compound; space group; system; functional; remark; result; expt.
wurtzite BeTe; P63mc; -2.4% biaxial strain in the (0001) plane; HSE06@PBE; -; calculated Eg (direct) 3.814 eV; unstrained BeTe (zinc blende, F-43m): smallest direct gap = 4.1 eV (300 K, optical reflection)
Ti2CrMoAl12; P4/mmm, no. 123; +0.75% uniaxial strain parallel to [100]; DFT (r2SCAN); -; calculated E_gap 0.0 eV; -
NbSi3C4; P3m1; -; PET-OMat-S (machine-learned potential); -; "elastic constant C44 58.87 GPa; Hill-averaged Poisson ratio 0.274; longitudinal sound velocity vl (polycrystalline) 9.047 km/s; transverse elastic wave velocity in the polycrystal 5.049 km/s; Debye characteristic temperature from elastic data 742.1 K"; -
ordered YGaAl0.5In0.5N3; P1, no. 1; +1.5% uniaxial strain parallel to [001]; PET-OMAD-S (machine-learned potential); -; "E(ε) − E(0) 1.337 meV per atom; σ (uniaxial, tension positive) 2.077 GPa"; -
CoCdCr4O8; F-43m, no. 216; -; DFT (PBEsol); not the ground state; E_form -1.7 eV atom⁻¹; -
ordered GeSe0.5Te0.5; -; 2D slab; DFT (LDA); -; ionisation energy 4.5 eV; -
Cd2HgH6; Immm, no. 71; -; DFT (LDA); -; "mass density 7.187 g/cm³; mean nearest-neighbour distance 1.961 Å; cell parameter a 2.993 Å; lattice parameter b 4.761 Å; length of lattice vector c 13.99 Å; ⟨d⟩ from the H site to its 10 NNs 2.496 Å"; -
MgPdTe4; P2_1/c, no. 14; +0.5% biaxial strain parallel to (010); DFT (r2SCAN); -; DOS within ~0.4 eV of EF 0.431 states/eV per atom; -